Calculated properties

hybrid DFT (HSE06) run on Pb3CdSn2Se6 (P1), neutral antisite cadmium on the lead sublattice (CdPb) (site 3 of 3), simulation box of 24 atoms finished: average outward movement of the atoms coordinating the defect site = -0.101 Å, maximum host-atom displacement Δr_max = 0.414 Å
PET-MAD-S 1.6 (machine-learned potential) run on Au2CuSn (R3m), palladium-for-gold substitution (PdAu) (10-fold site), 1 out of 16 finished: substitutional energy = -0.49 eV